DFT results

formula & method & remark & reaction threshold energy from thermochemistry at 0 K [eV] \\
\hline
TeOF$_2$⁺ + F + 2e⁻ channel in electron ionization of gaseous TeOF$_3$ & CCSD(T)//ωB97X-D3(BJ) & not checked against measurements & 12.94 \\
gas-phase dissociative attachment (e + Sb(CF$_3$)$_3$ → CF$_3$⁻ + Sb(CF$_3$)$_2$) & PBE0-D3(BJ)//ωB97X-D3(BJ) & not checked against measurements & 0.70 \\
gas-phase dissociative ionization e⁻ + ZnEt(OSiH3) → Zn(OSiH3)⁺ + C2H5 + 2 e⁻ & ωB97M-V//ωB97X-D3(BJ) & not checked against measurements & 11.75 \\
dissociative ionization of gaseous CoCl(CO)$_3$ by electron impact to give CoCl(CO)$_2$ + CO⁺ + 2 e⁻ & B2GP-PLYP-D3(BJ)//ωB97X-D3(BJ) & not checked against measurements; a ground state's spin is unsure & 15.11 \\